Crystal	Space group	Method	ΔE_ads of undissociated N2 at the RPBE level [eV]
YOs2B2 (111)	Fddd	RPBE	-1.08
ScTiCo2Si2 (101)	P21/m	RPBE	-0.76
VMnP (001)	P4/nmm	RPBE	-0.69
La2Ni3 (010)	Cmcm	RPBE	-1.15